Simulation summary

- thermal Mo ALD on Mo(110) with Mo(PhMe)2 as the precursor and HCOOH as the co-reactant, doses: 10 Pa for 2 s then 100 Pa for 10 s, with 5 s purges: a mean-field microkinetic model on r2SCAN+rVV10//rev-vdW-DF2 (worse than guessing on published processes) (remark: this model missed its lab check; the model has no sink for the precursor's carbon, so any that stays limits growth; saturation is unsure, as dense layers rebuild the surface; no growth of Mo, with solid MoO2 favoured; that may be false, as this functional puts deposition too far uphill) net growth per cycle of molybdenum at a deposition temperature of 100 °C 0.00 atoms/nm², net growth per cycle of molybdenum at a deposition temperature of 200 °C 0.00 atoms/nm²
- thermal ALD of Mo3Si on Si-terminated Mo3Si(110) from Mo(PF3)6, then SiH3CH3, doses: 10 Pa for 2 s then 100 Pa for 10 s, with 5 s purges: a mean-field microkinetic model on r2SCAN+rVV10//rev-vdW-DF2 (worse than guessing on published processes) (remark: this model missed its lab check; saturation is unsure, as dense layers rebuild the surface; no growth of Mo3Si, with solid C favoured; that may be false, as this functional puts deposition too far uphill; not yet steady) net growth per cycle of molybdenum at a deposition temperature of 100 °C 0.00 atoms/nm², net growth per cycle of silicon at a deposition temperature of 100 °C 0.00 atoms/nm², net growth per cycle of molybdenum at a deposition temperature of 200 °C 0.00 atoms/nm², net growth per cycle of silicon at a deposition temperature of 200 °C 0.00 atoms/nm²
- thermal ALD of MoSi2 on Si-terminated hexagonal MoSi2(10-11) from MoCl4, then SiHCl3, then H2, doses: 10 Pa for 2 s then 100 Pa for 10 s then 100 Pa for 10 s, with 5 s purges: a mean-field microkinetic model on optB88-vdW//rev-vdW-DF2 (worse than guessing on published processes) (remark: this model missed its lab check; some by-products' volatility is assumed; saturation is unsure, as dense layers rebuild the surface; self-limited growth, off the film's composition; the amount may depend on the film's assumed reach) net growth per cycle of molybdenum at a deposition temperature of 300 °C 3.4 atoms/nm², net growth per cycle of silicon at a deposition temperature of 300 °C 1.4 atoms/nm², net growth per cycle of molybdenum at a deposition temperature of 400 °C 3.2 atoms/nm², net growth per cycle of silicon at a deposition temperature of 400 °C 1.2 atoms/nm²